Computed values

* the reaction RhF6* + Si* → RhF5* + SiF* on Rh(111): rev-vdW-DF2 Rh-F bond length in the transition state (breaking bond) 1.93 Å, TS F···Si distance (bond formation) 2.71 Å, abs(ν_imag) at the TS, rigid slab 65 cm⁻¹, transition-state net Bader charge of the adsorbate -0.49 e, zero-point vibrational energy correction to the forward reaction barrier -0.01 eV
* reaction Rh(CH3CH(CH2)CH3)F3* → Rh(CH3CH(CH2)CH3)F2* + F* on Al/Rh-terminated RhAl(110): rev-vdW-DF2 Rh-F bond length in the transition state (breaking bond) 3.47 Å, abs(ν_imag) at the TS, rigid slab 82 cm⁻¹, transition-state net Bader charge of the adsorbate -2.07 e, zero-point vibrational energy correction to the forward reaction barrier -0.02 eV